Computed values

- Zn2Mg2Ba in I4/mmm: DFT (PBEsol) resistivity times mean free path, ρλ (along c) 15.27 10⁻¹⁶ Ω m²
- AuRhMg4 in P4/mmm: DFT (r2SCAN) resistivity times mean free path, ρλ (along c) 17.16 10⁻¹⁶ Ω m²
- rock-salt TiC in Fm-3m, +1.5% uniaxial strain along [001]: DFT (PBEsol) resistivity times mean free path, ρλ (along c) 23.20 10⁻¹⁶ Ω m², energy relative to the unstrained cell 3.205 meV/atom, uniaxial stress, positive in tension 6.911 GPa, mean Fermi velocity 5.590 10⁵ m/s
- Rh5Mg in P-62m, cell parameters taken from MgCu5: DFT (PBEsol) resistivity times mean free path, ρλ (along c) 11.37 10⁻¹⁶ Ω m²
- Sn2AgIn2 in P3m1: DFT (PBEsol) resistivity times mean free path, ρλ (along c) 8.509 10⁻¹⁶ Ω m²
- GaInTe2 in P4/mmm, at p = 3 GPa: DFT (PBEsol) resistivity times mean free path, ρλ (along c) 12.06 10⁻¹⁶ Ω m²
- Ni2HfSi2 in I4/mmm, -1% uniaxial strain parallel to [001]: DFT (PBEsol) resistivity times mean free path, ρλ (along c) 7.210 10⁻¹⁶ Ω m², energy relative to the unstrained cell 0.629 meV/atom, uniaxial stress, positive in tension -1.640 GPa
- MgSc2CSn in P4/mmm: DFT (r2SCAN) resistivity times mean free path, ρλ (along c) 53.65 10⁻¹⁶ Ω m²
- Mg5Sr in P6/mmm: DFT (PBEsol) resistivity times mean free path, ρλ (along c) 12.68 10⁻¹⁶ Ω m²
- ZnPtLa2Si2 in P-6m2: DFT (PBEsol) (remark: doubtful: two programs disagree under PBEsol) resistivity times mean free path, ρλ (along c) 31.27 10⁻¹⁶ Ω m²
- ScCd2Ge in P4/mmm, cell parameters taken from Mg2ScGe: DFT (r2SCAN) resistivity times mean free path, ρλ (along c) 16.05 10⁻¹⁶ Ω m²
- strontium digermanide (SrGe2) in I4_1/amd: DFT (PBEsol) resistivity times mean free path, ρλ (along c) 32.05 10⁻¹⁶ Ω m²
- NbTi2C2 in R-3m: DFT (PBEsol) resistivity times mean free path, ρλ (along c) 12.18 10⁻¹⁶ Ω m²
- MgHfZn4 in P6/mmm: DFT (r2SCAN) resistivity times mean free path, ρλ (along c) 13.03 10⁻¹⁶ Ω m²
- MoTiSi4 in P4/mmm: DFT (PBEsol) resistivity times mean free path, ρλ (along c) 21.59 10⁻¹⁶ Ω m²
- MgLaZn2Ge2 in P-3m1: DFT (r2SCAN) resistivity times mean free path, ρλ (along c) 32.85 10⁻¹⁶ Ω m²